Compound  Symmetry  Method  Result
KLiSiAs2  Fddd  the study of doping limits (r²SCAN, against HSE06's band edges)  VBM-referenced Fermi energy at the hole-doping limit -0.29 eV; n-type Fermi-level pinning position below the conduction band edge 0.27 eV
ordered In0.8Ga0.2Te  Cm  the study of doping limits (r²SCAN+rVV10, against HSE06's band edges)  VBM-referenced Fermi energy at the hole-doping limit -0.66 eV
Ge5Si  Cmc21  the study of doping limits (r²SCAN, against HSE06's band edges)  VBM-referenced Fermi energy at the hole-doping limit -1.69 eV; n-type Fermi-level pinning position below the conduction band edge -0.65 eV
Na2ZnGeO4  Pc  the study of doping limits (r²SCAN, against HSE06's band edges)  VBM-referenced Fermi energy at the hole-doping limit 1.57 eV; n-type Fermi-level pinning position below the conduction band edge -0.18 eV
Cu3Al4PS6  R3  the study of doping limits (r²SCAN, against HSE06's band edges)  VBM-referenced Fermi energy at the hole-doping limit 0.50 eV; n-type Fermi-level pinning position below the conduction band edge 1.21 eV; lower of the two doping limits, each measured into the gap from its band edge 0.50 eV
CdZrSn5O13  C2/m  the study of doping limits (r²SCAN, against HSE06's band edges)  VBM-referenced Fermi energy at the hole-doping limit 1.55 eV
Rh2Th2O7  Fd-3m  the study of doping limits (r²SCAN, against HSE06's band edges)  VBM-referenced Fermi energy at the hole-doping limit -0.15 eV; n-type Fermi-level pinning position below the conduction band edge 1.93 eV
SnSi7  P63mc  the study of doping limits (r²SCAN+rVV10, against HSE06's band edges)  VBM-referenced Fermi energy at the hole-doping limit -1.52 eV; n-type Fermi-level pinning position below the conduction band edge -1.05 eV